compound	symmetry	method	result
H₂Te₂S₄	P1, triclinic	r2SCAN+rVV10	electron effective mass for density of states calculations 1.6 mₑ; effective density of states for electrons at T = 300 K 5.2e+19 per cm³; ΔE to next CB 0.62 eV; effective hole mass 1.3 mₑ; hole density-of-states effective mass 2.5 mₑ; effective DOS Nv (T = 300 K) 1e+20 per cm³
Ta₅MnFe₄	P4/mmm, tetragonal	r²SCAN	avg. Im ε_inter for λ from 800 to 2500 nm 27
C₁₄H₁₇ClN₂OS₂	P-1, triclinic	r2SCAN+rVV10	electric field gradient Vzz at O -15.1 ×10²¹ V/m²; (Vxx − Vyy)/Vzz at the O site 0.15; O quadrupolar coupling constant CQ (absolute value) 9.32 MHz; highest nuclear quadrupole resonance frequency of oxygen 2.78 MHz; electric field gradient Vzz at Cl 34.6 ×10²¹ V/m²; (Vxx − Vyy)/Vzz at the Cl site 0.07
Ca₂Zn₃AlGe₄	P-4m2, tetragonal	r²SCAN	imaginary part of the interband dielectric function at 3 eV 24; imaginary part of the interband dielectric function at 5 eV 7.0